Relaxed structures from a DFT study of CoCl adsorbed on Al/Co-terminated CoAl(110) precovered with 5.5 C2H5 per nm²

They can include metastable forms and reference structures, such as a clean host or a free molecule. Learned potentials proposed many of the starting structures, and made any amorphous part.

A slab (Al32C10ClCo33H25, net moment 1.7 μB), relaxed in rev-vdW-DF2 with the first 32 atoms held:
101
Lattice="9.8332 0 0 -3.2777 9.2708 0 0 0 22.5" pbc="T T F"
Al 0 0 6
Co 2.458 0 6
Al 4.917 0 6
Co 7.375 0 6
Co -0.819 2.318 6
Al 1.639 2.318 6
Co 4.097 2.318 6
Al 6.555 2.318 6
Al -1.639 4.635 6
Co 0.819 4.635 6
Al 3.278 4.635 6
Co 5.736 4.635 6
Co -2.458 6.953 6
Al 0 6.953 6
Co 2.458 6.953 6
Al 4.917 6.953 6
Co 0.819 1.159 8.007
Al 3.278 1.159 8.007
Co 5.736 1.159 8.007
Al 8.194 1.159 8.007
Al 0 3.477 8.007
Co 2.458 3.477 8.007
Al 4.917 3.477 8.007
Co 7.375 3.477 8.007
Co -0.819 5.794 8.007
Al 1.639 5.794 8.007
Co 4.097 5.794 8.007
Al 6.555 5.794 8.007
Al -1.639 8.112 8.007
Co 0.819 8.112 8.007
Al 3.278 8.112 8.007
Co 5.736 8.112 8.007
Al -0.001 0.045 9.995
Co 2.46 0.002 9.964
Co 7.376 0.003 9.981
Al 1.612 2.299 10.021
Co 4.082 2.305 10.009
Co 8.988 2.351 9.998
Co 0.834 4.629 10.005
Co 5.724 4.643 10.027
Al 8.174 4.661 10.038
Al 0.011 6.945 9.976
Co 2.483 6.926 10.033
Co 7.361 6.972 9.989
Al 1.643 9.254 10.02
Al 6.521 2.333 10.054
Al 3.279 4.626 10.069
Al 4.913 6.957 10.059
Al 8.107 1.242 11.942
Al -1.674 8.187 11.938
Al 3.268 1.085 11.994
Co 2.304 3.381 12.028
Al 4.821 3.396 12.044
Al -0.075 3.544 11.998
Co -0.802 5.907 11.967
Al 6.588 5.929 12.039
Co 0.725 8.064 11.951
Al 3.258 8.161 12.019
Co 5.758 8.302 11.979
Co 5.663 1.085 12.054
Co 7.353 3.544 12.099
Al 1.643 5.769 12.072
Co 4.103 5.814 12.181
Co 0.775 1.203 12.274
C 0.416 6.662 13.63
H 2.536 3.181 13.659
H -0.657 6.255 13.726
H 5.644 8.408 13.65
C 1.853 2.207 13.787
Co 5.793 4.565 13.761
H 0.255 7.77 13.782
C 6.523 9.188 13.779
H 3.568 6.222 13.855
C 6.21 0.414 13.957
H 3.26 8.628 14.144
H 2.629 1.51 14.173
H 9.234 0.711 14.293
H 7.109 0.988 14.251
C 4.565 5.908 14.335
Cl 7.575 3.503 14.444
H -2.051 7.529 14.501
H 5.031 6.831 14.703
H 0.254 3.348 14.797
H 1.525 5.161 14.822
C -2.411 8.515 14.836
H 4.241 0.089 14.876
C 1.135 6.183 14.907
C 5.144 0.701 15.02
H 4.838 1.757 14.988
C 1.032 2.608 15.028
H 1.978 6.848 15.149
H -1.533 9.123 15.098
H 4.983 3.907 15.229
H 3.331 4.454 15.421
C 4.354 4.853 15.4
H 0.535 1.746 15.491
H 1.687 3.042 15.806
H 0.444 6.197 15.768
H 6.858 8.337 15.77
H 5.531 0.495 16.037
H 4.654 5.192 16.402

A slab (Al32C10ClCo33H25, net moment 0.5 μB), relaxed in rev-vdW-DF2 with the first 32 atoms held:
101
Lattice="9.8332 0 0 -3.2777 9.2708 0 0 0 22.5" pbc="T T F"
Al 0 0 6
Co 2.458 0 6
Al 4.917 0 6
Co 7.375 0 6
Co -0.819 2.318 6
Al 1.639 2.318 6
Co 4.097 2.318 6
Al 6.555 2.318 6
Al -1.639 4.635 6
Co 0.819 4.635 6
Al 3.278 4.635 6
Co 5.736 4.635 6
Co -2.458 6.953 6
Al 0 6.953 6
Co 2.458 6.953 6
Al 4.917 6.953 6
Co 0.819 1.159 8.007
Al 3.278 1.159 8.007
Co 5.736 1.159 8.007
Al 8.194 1.159 8.007
Al 0 3.477 8.007
Co 2.458 3.477 8.007
Al 4.917 3.477 8.007
Co 7.375 3.477 8.007
Co -0.819 5.794 8.007
Al 1.639 5.794 8.007
Co 4.097 5.794 8.007
Al 6.555 5.794 8.007
Al -1.639 8.112 8.007
Co 0.819 8.112 8.007
Al 3.278 8.112 8.007
Co 5.736 8.112 8.007
Al -0.001 0.04 9.999
Co 2.462 0.004 9.962
Al 1.614 2.299 10.017
Co 4.087 2.308 10.008
Co 8.994 2.342 9.993
Co 0.833 4.629 10.003
Co 5.718 4.647 10.025
Al 8.173 4.653 10.036
Al 0.011 6.945 9.974
Co 2.479 6.93 10.038
Co 7.362 6.97 9.987
Al 1.646 9.255 10.021
Co 4.102 9.269 9.987
Al 6.528 2.331 10.054
Al 3.279 4.632 10.073
Al 4.909 6.958 10.065
Co 0.723 8.073 11.947
Al -1.67 8.186 11.934
Al 3.274 1.093 11.994
Co 5.671 1.082 12.046
Al 8.116 1.233 11.958
Co 2.309 3.377 12.01
Al 4.846 3.404 12.042
Al -0.07 3.533 12.002
Co -0.807 5.901 11.956
Al 6.584 5.911 12.025
Al 3.264 8.153 12.043
Co 5.766 8.291 11.995
Co 7.386 3.509 12.073
Al 1.634 5.767 12.079
Co 4.082 5.822 12.193
Co 0.785 1.194 12.27
H 2.52 3.212 13.648
C 0.411 6.654 13.611
Co 5.733 4.666 13.719
H -0.675 6.256 13.687
H 0.251 7.776 13.72
H 5.716 8.37 13.671
C 1.834 2.244 13.78
H 3.43 6.096 13.809
C 6.564 9.189 13.786
C 6.208 0.44 13.957
H 7.127 0.985 14.249
H 2.602 1.555 14.189
H 3.215 8.646 14.162
H 9.256 0.698 14.3
Cl 7.425 3.599 14.455
C 4.225 5.532 14.46
H -2.015 7.542 14.535
H 0.183 3.364 14.739
C -2.334 8.552 14.837
H 4.222 0.204 14.857
H 3.624 4.689 14.854
C 5.143 0.789 15.003
H 4.882 1.857 14.954
C 0.989 2.664 14.999
H 1.453 5.23 14.963
C 1.048 6.248 14.956
H -1.433 9.152 15.026
H 1.866 6.937 15.206
H 4.966 7.458 15.204
H 0.525 1.8 15.491
C 4.614 6.492 15.588
H 1.626 3.153 15.758
H 0.302 6.314 15.768
H -2.855 8.434 15.803
H 5.513 0.584 16.026
H 5.421 6.071 16.208
H 3.762 6.695 16.264

A slab (Al32C10ClCo33H25, net moment 1.9 μB), relaxed in rev-vdW-DF2 with the first 32 atoms held:
101
Lattice="9.8332 0 0 -3.2777 9.2708 0 0 0 22.5" pbc="T T F"
Al 0 0 6
Co 2.458 0 6
Al 4.917 0 6
Co 7.375 0 6
Co -0.819 2.318 6
Al 1.639 2.318 6
Co 4.097 2.318 6
Al 6.555 2.318 6
Al -1.639 4.635 6
Co 0.819 4.635 6
Al 3.278 4.635 6
Co 5.736 4.635 6
Co -2.458 6.953 6
Al 0 6.953 6
Co 2.458 6.953 6
Al 4.917 6.953 6
Co 0.819 1.159 8.007
Al 3.278 1.159 8.007
Co 5.736 1.159 8.007
Al 8.194 1.159 8.007
Al 0 3.477 8.007
Co 2.458 3.477 8.007
Al 4.917 3.477 8.007
Co 7.375 3.477 8.007
Co -0.819 5.794 8.007
Al 1.639 5.794 8.007
Co 4.097 5.794 8.007
Al 6.555 5.794 8.007
Al -1.639 8.112 8.007
Co 0.819 8.112 8.007
Al 3.278 8.112 8.007
Co 5.736 8.112 8.007
Al -0.002 0.042 9.997
Co 2.46 0.004 9.963
Al 1.615 2.3 10.024
Co 4.085 2.307 10.011
Co 8.994 2.344 9.993
Co 0.835 4.628 10.005
Co 5.723 4.643 10.02
Al 8.176 4.654 10.036
Al 0.011 6.945 9.976
Co 2.48 6.928 10.033
Co 7.362 6.973 9.984
Al 1.643 9.253 10.022
Co 4.099 9.27 9.984
Al 6.526 2.331 10.055
Al 3.281 4.629 10.078
Al 4.907 6.955 10.062
Al 8.113 1.236 11.95
Al -1.672 8.184 11.936
Al 3.273 1.087 11.996
Co 5.668 1.083 12.05
Co 2.312 3.375 12.034
Al 4.838 3.409 12.048
Al -0.068 3.535 12.002
Co -0.795 5.9 11.964
Al 6.592 5.92 12.013
Co 0.726 8.058 11.956
Al 3.257 8.154 12.036
Co 5.759 8.292 11.983
Co 7.378 3.519 12.077
Al 1.646 5.77 12.076
Co 4.093 5.815 12.195
Co 0.779 1.192 12.279
C 0.379 6.67 13.627
H 2.51 3.184 13.676
Co 5.781 4.663 13.721
H -0.69 6.245 13.718
H 5.646 8.38 13.653
C 1.804 2.229 13.803
H 0.205 7.768 13.808
C 6.507 9.185 13.783
H 3.58 6.245 13.948
C 6.205 0.445 13.963
H 2.556 1.525 14.216
H 3.229 8.657 14.174
H 9.199 0.697 14.292
H 7.112 1.009 14.253
Cl 7.47 3.575 14.467
C 4.51 5.86 14.495
H -2.032 7.559 14.518
H 0.174 3.395 14.734
H 1.62 5.198 14.742
H 5.027 6.777 14.823
H 4.215 0.193 14.858
C 1.124 6.167 14.878
C -2.427 8.531 14.851
C 5.132 0.785 15.005
H 4.86 1.851 14.951
C 0.945 2.662 15.006
H -1.576 9.166 15.136
H 1.892 6.896 15.174
H 3.565 4.085 15.402
H 0.433 1.81 15.471
C 4.08 5.009 15.7
H 0.425 6.055 15.726
H 1.573 3.118 15.791
H 6.828 8.329 15.771
H 5.5 0.588 16.03
H 4.955 4.717 16.302
H 3.402 5.564 16.376

A slab (Al32C10Co32H25), relaxed in rev-vdW-DF2 with the first 32 atoms held:
99
Lattice="9.8332 0 0 -3.2777 9.2708 0 0 0 22.5" pbc="T T F"
Al 0 0 6
Co 2.458 0 6
Al 4.917 0 6
Co 7.375 0 6
Co -0.819 2.318 6
Al 1.639 2.318 6
Co 4.097 2.318 6
Al 6.555 2.318 6
Al -1.639 4.635 6
Co 0.819 4.635 6
Al 3.278 4.635 6
Co 5.736 4.635 6
Co -2.458 6.953 6
Al 0 6.953 6
Co 2.458 6.953 6
Al 4.917 6.953 6
Co 0.819 1.159 8.007
Al 3.278 1.159 8.007
Co 5.736 1.159 8.007
Al 8.194 1.159 8.007
Al 0 3.477 8.007
Co 2.458 3.477 8.007
Al 4.917 3.477 8.007
Co 7.375 3.477 8.007
Co -0.819 5.794 8.007
Al 1.639 5.794 8.007
Co 4.097 5.794 8.007
Al 6.555 5.794 8.007
Al -1.639 8.112 8.007
Co 0.819 8.112 8.007
Al 3.278 8.112 8.007
Co 5.736 8.112 8.007
Al 0.002 0.038 10.004
Co 2.461 -0.001 9.982
Co 7.374 0.008 9.987
Co -0.821 2.332 9.971
Al 1.618 2.299 10.033
Co 4.082 2.31 10.006
Al 6.528 2.327 10.016
Co 0.834 4.624 10.018
Co 5.726 4.649 10
Al -1.644 4.662 10.017
Al 0.004 6.936 10.001
Co 2.471 6.929 10.011
Al 4.916 6.96 10.044
Co 7.357 6.963 10.005
Al 1.645 9.262 10.049
Al 3.282 4.63 10.069
Co 7.339 3.524 11.914
Al 3.312 1.092 12.008
Al 8.127 1.252 11.966
Co 2.343 3.364 12.046
Al -0.097 3.527 12.022
Al 4.876 3.488 12.046
Co -0.825 5.871 12.026
Co 0.726 8.04 11.989
Al -1.681 8.156 11.962
Al 3.241 8.152 12.019
Co 5.75 8.273 11.976
Co 5.729 1.193 12.106
Al 1.685 5.769 12.088
Al 6.543 5.816 12.122
Co 4.142 5.872 12.081
Co 0.772 1.19 12.3
H 2.38 3.228 13.713
C 0.474 6.686 13.674
H 5.644 8.382 13.651
C 1.589 2.352 13.835
H 0.293 7.791 13.826
C 6.445 9.233 13.801
H -0.561 6.252 13.866
C 4.934 5.83 14.034
C 6.18 0.96 14.121
H 5.974 6.202 14.206
H 6.785 0.058 14.348
H 9.072 0.703 14.299
H 2.24 1.614 14.334
H 6.827 1.806 14.421
H 4.327 6.652 14.449
H -1.834 7.834 14.535
H -0.068 3.652 14.554
H 5.466 3.773 14.571
H 1.925 5.303 14.674
C 1.396 6.253 14.839
H 4.316 0.071 14.864
C 0.646 2.896 14.927
H 3.78 4.2 14.945
C 4.808 4.591 14.921
C -2.484 8.646 14.902
H 4.351 1.84 14.957
H 2.17 7.019 14.998
C 4.968 0.936 15.058
H 1.445 0.139 15.351
H 0.049 2.089 15.375
H 1.219 3.364 15.746
H 6.739 8.216 15.716
H 0.821 6.151 15.775
H 5.107 4.807 15.964
H 5.29 0.879 16.116
